Simulation summary

cubic perovskite calcium titanium oxide (at 1.5 GPa) was studied in PET-OMAD-S (machine-learned potential), where its lowest zone-centre optic mode frequency (negative when imaginary) equals -126.4 cm-1.

Within DFT-PBE, Pb2TiSiO6 [P4/mmm] is found to have a harmonic average of the effective mass of holes over crystal directions of 0.432 m0.

Gd2TiAlO6 [P4/mmm] was studied in SevenNet-l3i5 (machine-learned potential), where its formation energy per atom equals -3.10 eV atom⁻¹.

Within DFT (LDA), a free-standing 2D crystal of WReS4 (-2% uniaxial strain in its plane, at right angles to a shortest lattice vector) is found to have an electron work function of 4.51 eV.